Simulation summary

- (2×1) Si(001) with H termination everywhere else, band of the antisymmetric B-H stretch of BH2 bonded to Ge and Si (one mode per cell) at the reacting site after the step B2H6(g) → BH3* + BH3(g) (at the two atoms of one dimer (bare Si and bare Ge)), simulation cell of 2.4 nm²: rev-vdW-DF2 (remark: not checked against measurements; the product may have lower forms) per-cell infrared absorption intensity for light polarized normal to the surface 0.0 km/mol
- α-cristobalite SiO2(101) slab bearing 4.9 single silanols (≡Si-OH) per square nanometer of surface, band of the Si-O stretch of OH bonded to Si (mixed with the bend of OH bonded to Si; motion of the slab's own bonds; 3 modes per cell) at the reacting site before the step Hf-O-H* + ZrCl4 → Hf-O-ZrCl3* + HCl (earlier: HfCl4 binds at O-H and loses Cl as HCl, then H2O replaces the grafted group's Cl with OH, releasing HCl (three times)), simulation cell of 1.6 nm²: PBEsol (remark: not checked against measurements) per-cell infrared absorption intensity for light polarized normal to the surface 140 km/mol